Computed values

We ran SevenNet-l3i5 (machine-learned potential) on CdAl4As4S in R3m (+1% biaxial strain in the (10-10) plane) and found that its energy relative to the unstrained cell is 1.633 meV/atom and its mean in-plane stress, positive in tension is 1.086 GPa.